Simulation summary

* cubic MnCo7 in Fm-3m, H interstitial: r²SCAN single-atom hydrogen binding energy in the host -0.15 eV, partial atomic volume of a single added H atom 2.3 Å3, ΔM_tot of the cell on adding one H atom -0.14 Bohr magnetons, decrease in total magnetic moment on adding one H atom 0.14 Bohr magnetons
* MgCoGe in P4/nmm, interstitial H: r²SCAN single-atom hydrogen binding energy in the host -0.56 eV, partial atomic volume of a single added H atom 6.7 Å3, ΔM_tot of the cell on adding one H atom 1.48 Bohr magnetons
* hexagonal Tb6FeBi2 in P-62m, H interstitial: r²SCAN+rVV10 (remark: 4f moments left out) single-atom hydrogen binding energy in the host 1.10 eV, partial atomic volume of a single added H atom 1.7 Å3, ΔM_tot of the cell on adding one H atom 0.16 Bohr magnetons
* orthorhombic LaPt5Si3 in Cmcm, H interstitial: r²SCAN single-atom hydrogen binding energy in the host -0.51 eV, partial atomic volume of a single added H atom 5.0 Å3, ΔM_tot of the cell on adding one H atom 0.00 Bohr magnetons
* orthorhombic Sc2SnSb in Cmcm, H interstitial: r²SCAN single-atom hydrogen binding energy in the host -0.22 eV, partial atomic volume of a single added H atom 2.0 Å3, ΔM_tot of the cell on adding one H atom 0.00 Bohr magnetons
* tetragonal YNi4As2 in P4_2/mnm, H interstitial: r²SCAN single-atom hydrogen binding energy in the host 0.02 eV, partial atomic volume of a single added H atom 3.8 Å3, ΔM_tot of the cell on adding one H atom 0.00 Bohr magnetons
* alpha-SrSiO3, H interstitial: r²SCAN single-atom hydrogen binding energy in the host -2.21 eV, partial atomic volume of a single added H atom 1.0 Å3, ΔM_tot of the cell on adding one H atom 1 Bohr magnetons
* tetragonal Ta3B2 in P4/mbm, H interstitial: DFT-LDA single-atom hydrogen binding energy in the host 0.04 eV, partial atomic volume of a single added H atom 2.5 Å3, ΔM_tot of the cell on adding one H atom 0.00 Bohr magnetons
* 6H-Ba3CaRu2O9, H interstitial: r²SCAN single-atom hydrogen binding energy in the host -0.01 eV, partial atomic volume of a single added H atom 7.4 Å3, ΔM_tot of the cell on adding one H atom 1 Bohr magnetons
* triclinic Ag4Zn3Al2 in P-1, H interstitial: r²SCAN single-atom hydrogen binding energy in the host -0.91 eV, partial atomic volume of a single added H atom 4.8 Å3, ΔM_tot of the cell on adding one H atom 0.00 Bohr magnetons
* rhombohedral Ra2Mg17 in R-3m, H interstitial: r²SCAN single-atom hydrogen binding energy in the host 0.29 eV, partial atomic volume of a single added H atom -0.3 Å3, ΔM_tot of the cell on adding one H atom 0.00 Bohr magnetons
* ThMg15 in P-6m2, interstitial H: r²SCAN single-atom hydrogen binding energy in the host 0.35 eV, partial atomic volume of a single added H atom 3.0 Å3, ΔM_tot of the cell on adding one H atom 0.00 Bohr magnetons
* rhombohedral Mo3C2 in R-3c, H interstitial: r²SCAN (remark: in a cell of 10 atoms) single-atom hydrogen binding energy in the host -0.15 eV, partial atomic volume of a single added H atom 0.9 Å3
* C54 TiSi2 in Fddd, H interstitial: r²SCAN single-atom hydrogen binding energy in the host -0.52 eV, partial atomic volume of a single added H atom 2.3 Å3, ΔM_tot of the cell on adding one H atom 0.00 Bohr magnetons
* triclinic Pt13B2 in P-1, H interstitial: r²SCAN single-atom hydrogen binding energy in the host -0.08 eV, partial atomic volume of a single added H atom 3.4 Å3, ΔM_tot of the cell on adding one H atom 0.00 Bohr magnetons
* Zr3InN in Cmcm, interstitial H: r²SCAN single-atom hydrogen binding energy in the host 0.68 eV, partial atomic volume of a single added H atom 0.3 Å3, ΔM_tot of the cell on adding one H atom 0.00 Bohr magnetons
* cubic Co24Pt5 in I-43m, H interstitial: r²SCAN single-atom hydrogen binding energy in the host -0.23 eV, partial atomic volume of a single added H atom 1.7 Å3, ΔM_tot of the cell on adding one H atom -0.31 Bohr magnetons, decrease in total magnetic moment on adding one H atom 0.31 Bohr magnetons
* cubic Cu7Ge in Fm-3m, H interstitial: r²SCAN single-atom hydrogen binding energy in the host -0.49 eV, partial atomic volume of a single added H atom 3.2 Å3, ΔM_tot of the cell on adding one H atom 0.00 Bohr magnetons
* CuGe64 in R-3m, interstitial H: r²SCAN single-atom hydrogen binding energy in the host -0.66 eV, partial atomic volume of a single added H atom -3.0 Å3, ΔM_tot of the cell on adding one H atom 0.00 Bohr magnetons
* trigonal Ir3Si2 in P-3m1, H interstitial: r²SCAN single-atom hydrogen binding energy in the host -0.80 eV, partial atomic volume of a single added H atom 2.2 Å3, ΔM_tot of the cell on adding one H atom 0.00 Bohr magnetons
* tetragonal TmIn2Sn in P4/mmm, H interstitial: r²SCAN (remark: 4f moments left out) single-atom hydrogen binding energy in the host -0.83 eV, partial atomic volume of a single added H atom 6.8 Å3, ΔM_tot of the cell on adding one H atom 0.00 Bohr magnetons
* orthorhombic NbIrGe in Pnma, H interstitial: r²SCAN single-atom hydrogen binding energy in the host -0.50 eV, partial atomic volume of a single added H atom 2.2 Å3, ΔM_tot of the cell on adding one H atom 0.00 Bohr magnetons
* H-type La2Si2O7, H interstitial: r²SCAN single-atom hydrogen binding energy in the host -2.19 eV, partial atomic volume of a single added H atom 5.8 Å3, ΔM_tot of the cell on adding one H atom 1 Bohr magnetons
* zeta-Ti4N3, H interstitial: r²SCAN single-atom hydrogen binding energy in the host 0.91 eV, partial atomic volume of a single added H atom 1.5 Å3, ΔM_tot of the cell on adding one H atom 0.00 Bohr magnetons